Computed values

Formula & Symmetry & Theory & Remark & Result \\
\hline
C3H7N3O5 & No. 15 & r2SCAN+rVV10 & - & elastic stiffness C46 1.4 GPa \\
BaGa2SnS6 & C2/c & r2SCAN+rVV10 & - & elastic stiffness C11 84.4 GPa; elastic stiffness C12 34.5 GPa; elastic stiffness C13 36.6 GPa; elastic stiffness C22 82.9 GPa; elastic stiffness C23 38.8 GPa; elastic stiffness C33 87.9 GPa \\
LaMgCuIn & F-43m & DFT (r2SCAN) & - & elastic stiffness C11 81.8 GPa; elastic stiffness C12 45.8 GPa; elastic stiffness C44 22.3 GPa \\
La4SiSbTe2 & No. 10 & r2SCAN+rVV10 & - & elastic stiffness C44 49.1 GPa; elastic stiffness C55 48.1 GPa; elastic stiffness C66 35.5 GPa; elastic stiffness C15 -19.6 GPa; elastic stiffness C25 20.3 GPa; elastic stiffness C35 0.0 GPa \\
TiKCl3 & No. 1 & r2SCAN+U+rVV10 & - & elastic stiffness C45 0.0 GPa; elastic stiffness C46 -0.2 GPa; elastic stiffness C56 0.0 GPa \\
ScY5La6 & No. 71 & DFT (r2SCAN) & - & elastic stiffness C44 31.0 GPa; elastic stiffness C55 28.6 GPa; elastic stiffness C66 31.2 GPa \\
Hf4CN2 & C2/m & DFT (r2SCAN) & - & elastic stiffness C44 133 GPa; elastic stiffness C55 139 GPa; elastic stiffness C66 125 GPa; elastic stiffness C15 5.2 GPa; elastic stiffness C25 -3.1 GPa; elastic stiffness C35 -5.4 GPa \\
MgNi4P3 & P4/mmm & DFT (r2SCAN) & - & elastic stiffness C11 266 GPa; elastic stiffness C12 84.2 GPa; elastic stiffness C13 123 GPa; elastic stiffness C33 285 GPa; elastic stiffness C44 56.3 GPa; elastic stiffness C66 30.5 GPa \\
Mn2Sb3O5I3 & P-1 & r2SCAN+U+rVV10 & - & elastic stiffness C45 1.9 GPa; elastic stiffness C46 0.5 GPa; elastic stiffness C56 -0.7 GPa \\
Pt2Mg5Ca & No. 71 & DFT (r2SCAN) & - & elastic stiffness C11 76.3 GPa; elastic stiffness C12 38.4 GPa; elastic stiffness C13 42.8 GPa; elastic stiffness C22 116 GPa; elastic stiffness C23 34.4 GPa; elastic stiffness C33 74.4 GPa \\
NiMgSi2 & No. 11 & DFT (r2SCAN) & - & elastic stiffness C11 153 GPa; elastic stiffness C12 73.1 GPa; elastic stiffness C13 67.2 GPa; elastic stiffness C22 223 GPa; elastic stiffness C23 77.2 GPa; elastic stiffness C33 260 GPa \\
Bi2Ti2CaO & No. 123 & DFT (r2SCAN) & elastically unstable & elastic stiffness C11 144 GPa; elastic stiffness C12 64.7 GPa; elastic stiffness C13 40.1 GPa; elastic stiffness C33 88.8 GPa; elastic stiffness C44 -2.3 GPa; elastic stiffness C66 36.1 GPa \\
Cu(NH3)2Cl2 & Cmcm & r2SCAN+rVV10 & - & elastic stiffness C11 42.8 GPa; elastic stiffness C12 20.0 GPa; elastic stiffness C13 14.3 GPa; elastic stiffness C22 46.0 GPa; elastic stiffness C23 16.0 GPa; elastic stiffness C33 38.6 GPa \\
Zn4AuPt3Ca2 & No. 115 & DFT (r2SCAN) & - & elastic stiffness C11 125 GPa; elastic stiffness C12 78.8 GPa; elastic stiffness C13 99.2 GPa; elastic stiffness C33 154 GPa; elastic stiffness C44 28.6 GPa; elastic stiffness C66 32.8 GPa \\
C16H12MnN2O4 & P-1 & r2SCAN+rVV10 & - & elastic stiffness C45 -4.8 GPa; elastic stiffness C46 -2.7 GPa; elastic stiffness C56 5.5 GPa \\
Zn2Au4CuMg & No. 166 & DFT (r2SCAN) & - & elastic stiffness C11 190 GPa; elastic stiffness C12 108 GPa; elastic stiffness C13 85.7 GPa; elastic stiffness C33 204 GPa; elastic stiffness C44 20.1 GPa; elastic stiffness C14 -22.5 GPa \\
MgRh2P2 & I4/mmm & DFT (r2SCAN) & - & elastic stiffness C11 230 GPa; elastic stiffness C12 134 GPa; elastic stiffness C13 123 GPa; elastic stiffness C33 294 GPa; elastic stiffness C44 40.2 GPa; elastic stiffness C66 78.1 GPa \\
InZn5Ag6 & No. 65 & DFT (r2SCAN) & - & elastic stiffness C44 54.7 GPa; elastic stiffness C55 58.2 GPa; elastic stiffness C66 22.9 GPa \\
Sc6GeP2S3 & C2/m & DFT (r2SCAN) & - & elastic stiffness C11 209 GPa; elastic stiffness C12 39.6 GPa; elastic stiffness C13 39.5 GPa; elastic stiffness C22 182 GPa; elastic stiffness C23 71.6 GPa; elastic stiffness C33 179 GPa \\
CsInH2P2O8 & No. 2 & DFT (r2SCAN) & - & elastic stiffness C11 74.6 GPa; elastic stiffness C12 31.5 GPa; elastic stiffness C13 29.5 GPa; elastic stiffness C22 109 GPa; elastic stiffness C23 41.1 GPa; elastic stiffness C33 88.6 GPa \\
IrAgSbO6 & No. 163 & DFT (r2SCAN) & - & elastic stiffness C11 235 GPa; elastic stiffness C12 129 GPa; elastic stiffness C13 45.0 GPa; elastic stiffness C33 70.9 GPa; elastic stiffness C44 13.5 GPa; elastic stiffness C15 -5.4 GPa \\
MgAg3F6 & No. 14 & DFT (r2SCAN) & - & elastic stiffness C46 7.9 GPa \\
Pd4RhTi5 & No. 123 & DFT (r2SCAN) & - & elastic stiffness C11 280 GPa; elastic stiffness C12 77.8 GPa; elastic stiffness C13 144 GPa; elastic stiffness C33 252 GPa; elastic stiffness C44 75.3 GPa; elastic stiffness C66 30.8 GPa \\
CrMo4V5 & No. 123 & DFT (r2SCAN) & - & elastic stiffness C11 364 GPa; elastic stiffness C12 120 GPa; elastic stiffness C13 124 GPa; elastic stiffness C33 351 GPa; elastic stiffness C44 41.5 GPa; elastic stiffness C66 44.8 GPa \\